Simulation summary

monoclinic CaMg₈Rh₄ [C2/m], Mg_{Rh}⁰ defect, 26-atom simulation cell, with respect to the elemental phases
functional: PBEsol
E_form: 1.0 eV

trigonal BaInTeO₆(112̄0) surface [P312], 10.9-Å-thick slab
functional: r2SCAN
average nearest-neighbor distance ⟨dNN⟩: 2.005 angstrom
slab thickness between the outermost nuclei: 10.30 angstrom
smallest interatomic separation: 1.821 angstrom